According to rVV10, MoSe3 [Pnma] has a computed smallest direct gap of 0.282 eV.